Simulation summary

formula; case; functional; remark; result
α-quartz SiO2(10-10) with 7.6 vicinal silanols per 100 Å²; etch step (*O)3SiF + H2O(g) → (*O)2SiF(OH) + *OH (H2O breaking the Si-O back bond), cell area 1.31 nm²; transition-state theory on rev-vdW-DF2//r²SCAN+rVV10; r2SCAN+rVV10 missed its lab check on barriers; "log10 of the rate of crossing the barrier in s⁻¹ (from the gas at 1 Torr, per free site, 250 °C) -5.5; log10 of the rate of crossing the barrier in s⁻¹ (from the gas at 1 Torr, per free site, 600 °C) -2.6; log10 of the rate constant of crossing the barrier in s⁻¹ (from the adsorbed state, 25 °C) -11.6; log10 of the rate constant of crossing the barrier in s⁻¹ (from the adsorbed state, 250 °C) -1.5; log10 of the rate constant of crossing the barrier in s⁻¹ (from the adsorbed state, 600 °C) 3.8"
hydroxylated rutile SnO2(110), with 4.7 terminal OH and 4.7 bridging OH per nm²; reaction OH* + HCOOH → O2CH* + H2O (surface group's replacement), 1.29 nm² cell; transition-state theory on RPBE//r²SCAN+rVV10; "not checked against measurements; sensitive to the slab's thickness"; "log10 of the rate of crossing the barrier in s⁻¹ (from the gas at 1 Torr, per free site, 100 °C) -15.8; log10 of the rate of crossing the barrier in s⁻¹ (from the gas at 1 Torr, per free site, 200 °C) -12.4; log10 of the rate of crossing the barrier in s⁻¹ (from the gas at 1 Torr, per free site, 300 °C) -10.2; log10 of the rate of crossing the barrier in s⁻¹ (from the gas at 1 Torr, per free site, 400 °C) -8.6; log10 of the rate constant of crossing the barrier in s⁻¹ (from the adsorbed state, 100 °C) -6.2; log10 of the rate constant of crossing the barrier in s⁻¹ (from the adsorbed state, 200 °C) -2.3"